compound, symmetry, system, method, remark, result
niobium tin sulfide NbSn3S8, -, "substitutional Zr impurity at the Nb site in a sheet, on 1 of 4 sublattice sites", r²SCAN+SOC, doubtful: it includes the strain energy of another functional's geometry, substitution energy -1.94 eV
barium indium germanide BaIn4Ge2, "P42/mnm, no. 136", -, HSE12, -, density of states within about 0.4 eV of the Fermi level 0.400 states/eV per atom
lithium scandium bismuth oxide LiSc2BiO6, "R3, no. 146", "substitutional Sb impurity at the Bi site, 25% Sb doping", HSE06 hybrid DFT, -, theoretical widest gap near the Fermi level 3.924 eV; theoretical gap between filled and empty levels 3.924 eV
scandium lead zirconium oxide Sc2PbZrO6, "Pmn21, no. 31", "substitutional F impurity at the O site (site 1 of 4), on 1 of 24 sublattice sites", r2SCAN meta-GGA, -, net spin moment of the cell 1 μB; largest spin moment on one atom 0.197 μB
Ag-Cu-In compound AgCuIn4, "Cccm, no. 66", -, HSE06 hybrid DFT, -, density of states within about 0.4 eV of the Fermi level 0.308 states/eV per atom
potassium sodium zinc selenide KNaZnSe2, "C2/c, no. 15", "(001) face, thickness t = 5.4 Å", HSE12s, -, electron affinity 2.33 eV
Zn3Be2SSe4, "I-4m2, no. 119", -, SevenNet-l3i5 (machine-learned potential), without LO-TO splitting, highest zone-center phonon frequency 551 cm⁻¹
Ni5Ge, Cmmm, "(100) surface, 5.3 Å film", HSE06 hybrid DFT, "doubtful: the cells may be in different spin or electronic states, so their differences needn't come from the stated change", density of states within about 0.2 eV of the Fermi level 0.236 states/eV per atom; spin polarisation near the Fermi level 13.40 %; largest spin moment on one atom 0.992 μB
Li-Ac-Bi compound Li3AcBi2, "P-3m1, no. 164", -, r2SCAN meta-GGA, -, hole mass (harmonic mean over directions) 0.239 m_e
Mg2SeTe, P4/mmm, "(110) surface, 17.1 Å film", r²SCAN+SOC, doubtful: it includes the strain energy of another functional's geometry, surface energy 0.22 J/m²
cerium gallate, "Pnma, no. 62", "(001) face, thickness t = 8.1 Å", DFT (PBEsol), -, net magnetic moment 0.10 μB per atom
SiGe3C6, "Cm, no. 8", -, optB86b-vdW, doubtful: it includes the strain energy of another functional's geometry, energy of mixing from Si2C3 and Ge2C3 in the Cm structure 7.295 meV/atom
Ru12Al2Ga, I4/m, -, DFT (PBEsol), -, density of states within about 0.4 eV of the Fermi level 1.159 states/eV per atom; energy of mixing from Ru4Ga and Ru4Al in the I4/m structure -1.099 meV/atom
AlGa6P3As4, "Cm, no. 8", "substitutional Cd impurity at the Ga site (site 3 of 6), on 1 of 18 sublattice sites", r²SCAN+rVV10, -, substitution energy 1.41 eV
Ti-Nb-Ga compound TiNb2Ga2, "P4/mbm, no. 127", -, MACE-MPA-0 (machine-learned potential), -, elastic constant C44 118.9 GPa; Poisson's ratio (Hill average) 0.270; longitudinal speed of sound in a polycrystal 6.138 km/s; transverse speed of sound in a polycrystal 3.448 km/s; elastic Debye temperature 445.7 K
hafnium platinum germanide HfPtGe, "Pnma, no. 62", "(001) face, thickness t = 15.3 Å", HISS+SOC, -, work function 4.32 eV
Ba-Pd-Au-Zn compound Ba2PdAu3Zn4, "P-4m2, no. 115", "substitutional Hg impurity at the Au site (4-fold site), on 1 of 12 sublattice sites", PET-OMat-S (machine-learned potential), -, substitution energy 0.67 eV
gallium aluminum arsenide Ga6AlAs7, "R3, no. 146", "neutral vacant Ga site (site 1 of 2), vs. pure elements, 42 atoms/cell", DFT (PBEsol), doubtful, formation energy 3.08 eV
Sn3GeS4Se4, "P222, no. 16", -, r²SCAN+D3(BJ), -, formation energy -0.37 eV per atom
calcium lead telluride CaPbTe2, "P4/mmm, no. 123", -, MS0, -, volume 33.6 Å³ per atom
Si8C7Ge, F-43m, "neutral C-on-Si antisite (4-fold site), 64-atom cell", N12-SX, -, theoretical widest gap near the Fermi level 0.238 eV; theoretical gap between filled and empty levels 0.238 eV
Sr3Pd4Sb4, Pmmm, "neutral Sb-on-Pd antisite (site 2 of 3), 33-atom cell, from the pure elements", rev-vdW-DF2, doubtful: it includes the strain energy of another functional's geometry, formation energy 1.47 eV
Zr3SSe3Te2, "P3m1, no. 156", -, r²SCAN+D3(BJ), -, lattice constant a 3.823 Å; lattice constant c 19.05 Å
SrMg2As2, P-3m1, "(11-20) surface, 8.8 Å film", DFT (PBEsol), -, surface energy 0.84 J/m²